[DFT (r2SCAN)] a-InGaZnO (In:Ga:Zn = 3:1:2), In atom (bonded to 5 O; to 6 O without the defect; 2.54 Å from the defect) at an O vacancy holding one H (charge +1; as H on metal; the missing O was bonded to 4 In; nearest metals In at 2.1 Å, In at 2.3 Å, In at 2.3 Å, In at 2.5 Å and Ga at 3.5 Å) (remark: not checked against measurements; a learned potential made the glass; without the cell's charged background, about 0.2 eV higher per unit of positive charge; with the core hole its sign may differ): In 1s BE shift (initial state only) vs. mean In BE of the defect-free film = 0.38 eV, initial-state contribution to the In 1s binding energy shift, referenced to the same atom with no defect present = 0.37 eV
[DFT (r2SCAN)] amorphous InGaZnO4 of low density (5.53 g/cm³), In atom (bonded to 6 O; to 5 O without the defect; 3.98 Å from the defect) at an O vacancy holding one H (charge -1; as H on metal; the missing O was bonded to 1 In and 2 Zn; nearest metals Zn at 1.2 Å, In at 1.9 Å, Zn at 2.1 Å, Ga at 3.1 Å and Zn at 3.7 Å) (remark: not checked against measurements; a learned potential made the glass; metals trap two of the electrons, and in HSE06 such forms are almost never as stable as charge +1; includes a lasting rearrangement of the glass; without the cell's charged background, about 0.2 eV higher per unit of positive charge; with the core hole its sign may differ): In 1s BE shift (initial state only) vs. mean In BE of the defect-free film = -0.23 eV, initial-state contribution to the In 1s binding energy shift, referenced to the same atom with no defect present = -0.44 eV